{"compound": "tetragonal rutile O2Sn(100) slab", "system": "thickness t = 7.2 Å", "method": "r2SCAN", "valence band maximum below the vacuum level [eV]": 8.28, "experimental value": "O2Sn (P42/mnm): ionisation energy 8.6 eV"}
{"compound": "Bi3SbSe3Te3", "system": "neutral vacancy on the Se sublattice (next to 3 Bi) in a sheet, calculated in a cell of 20 atoms", "method": "revPBE", "electron affinity (EA) [eV]": 4.37}